Calculations on a trigonal In$_2$NP(11$\bar{2}$0) slab (No. 156) (9.7 Å thick film) with LDA yield an ionization potential of 5.30 eV. Calculations on a monoclinic ordered Ge$_{0.8}$Si$_{0.2}$(001) slab (No. 12) (5.5 Å thick hydrogen-passivated film) with LDA yield an ionization potential of 5.27 eV. Calculations on a 2D form of tetradymite-type Sb$_2$SeTe$_2$ (2-layer slab) with HSE06 yield an ionization potential of 4.91 eV. With PBEsol, we obtain for a 2D form of GaSe (gallium selenide) an ionization potential of 5.88 eV. With PBE, we obtain for an alpha-Li$_3$N(10$\bar{1}$0) slab (12.5 Å thick film) an ionization potential of 2.75 eV. Calculations on a sheet of NiClI (R3m) (2 layers) with MS2 (remark: doubtful) yield an ionization potential of 4.27 eV. In experiments on GaSb (F-43m), the ionisation energy is 4.76 eV. With PBE, we obtain for a wurtzite GaSb(10$\bar{1}$0) slab (7.6 Å thick film) an ionization potential of 4.56 eV. With PBEsol, we obtain for a monoclinic ordered Hf$_{0.5}$Ti$_{0.5}$O$_2$(100) slab (No. 12) (10.1 Å thick film) an ionization potential of 5.99 eV. Calculations on a 2D form of HfSn$_3$Se$_2$S$_6$ with HSE06@PBE yield an ionization potential of 6.93 eV. With HSE06@PBE, we obtain for the (11-20) surface of CdHgS2 (P3m1) (4.2 Å film) an ionization potential of 6.51 eV. Calculations on an orthorhombic LaSO(110) slab (No. 64) (5.4 Å thick film) with HSE06@PBE yield an ionization potential of 4.60 eV. In experiments on AlN (P63mc), the ionisation energy is 9.5 eV (air-exposed epitaxial film, unchanged after sputter and anneal, synchrotron ARUPS). With RPBE, we obtain for a w-AlN(10$\bar{1}$0) slab (8.1 Å thick film) an ionization potential of 5.50 eV. With PBEsol, we obtain for a (0001) slab of rhombohedral AlGaO$_3$ (aluminum gallium oxide) (No. 148) (8.8 Å thick film) an ionization potential of 6.66 eV. With revPBE, we obtain for the (0001) surface of 4H-Ge (P63/mmc) (13.4 Å film, hydrogen-capped) an ionization potential of 4.31 eV. When AlAs (F-43m) is measured, the ionisation energy is 6 eV. Calculations on a wurtzite AlAs(11$\bar{2}$0) slab (No. 186) (12.0 Å thick film) with WC yield an ionization potential of 5.36 eV. Calculations on a 2D form of tetragonal LiOH (No. 129) (2-layer slab) with PBE+D3(BJ) yield an ionization potential of 5.00 eV. Calculations on a 2D form of monoclinic Cu$_2$WS$_2$Se$_2$ (No. 3) (2-layer slab) with LDA yield an ionization potential of 5.65 eV. Calculations on a 2D form of HgGeBrCl$_5$ with LDA (remark: doubtful) yield an ionization potential of 7.29 eV. Calculations on a rhombohedral ordered SnSe$_{0.5}$Te$_{0.5}$(11$\bar{2}$0) slab (No. 166) (4.4 Å thick film) with PBE yield an ionization potential of 4.77 eV. Calculations on the (110) surface of BN (F-43m) (5.1 Å film) with HSE06@PBE yield an ionization potential of 7.43 eV. Calculations on a β-PtI$_2$(001) slab (10.2 Å thick film) with PBEsol yield an ionization potential of 5.74 eV. With PBE, we obtain for a 2D form of monoclinic Mo$_3$S$_4$Te$_2$ (No. 8) (2-layer slab) (remark: doubtful) an ionization potential of 3.82 eV. With PBEsol, we obtain for a 2D form of ordered Sb$_2$S$_{1.5}$Te$_{1.5}$ (remark: doubtful) an ionization potential of 5.79 eV. In experiments on MgO (Fm-3m), the ionisation energy is 6.7 eV (MIES). With PBE, we obtain for the (110) surface of MgO (Fm-3m) (6.0 Å film) an ionization potential of 4.74 eV.